First-principles data

With harmonic transition-state theory on optB88-vdW//rev-vdW-DF2, we obtain for the reaction Ru(chd)(CO)3* + O* → Ru(cyclo[CH2CHCHCHCHCH])(CO)3* + OH* on Ru(10-15) (chd: 1,3-cyclohexadiene) (remark: the same calculation in rev-vdW-DF2 missed its lab check on barriers; the barrier may be far too high, as the path may not begin at the reactant's lowest pose) a log10 of the forward reaction rate per site in s⁻¹ at unit coverages and 200 °C of -0.1, a log10 of the forward reaction rate per site in s⁻¹ at unit coverages and 300 °C of 2.3, a log10 of the forward reaction rate per site in s⁻¹ at unit coverages and 400 °C of 4.0 and a log10 of the reverse rate coefficient in s⁻¹ per surface site at 300 °C, for unit coverages of the reacting species of -7.3.

Calculations on MoO2F2(ads) → MoOF2(ads) + O(ads) on Mo(110) at a H precoverage of 10.7 nm⁻² (1.12 nm² cell) with harmonic transition-state theory on rev-vdW-DF2 (remark: this method missed its lab check on clean surfaces' barriers; only an estimate, as no saddle converged; may be too fast, as any rise to the separated fragments isn't counted) yield a log₁₀ of the forward rate constant k_f (s⁻¹) at 200 °C of 8.6, a log₁₀ of the forward rate constant k_f (s⁻¹) at 300 °C of 9.4, a log₁₀ of the forward rate constant k_f (s⁻¹) at 400 °C of 9.9 and a common logarithm of the reaction probability per surface collision from the gas phase at 300 °C, layer blocking not included of 0.0.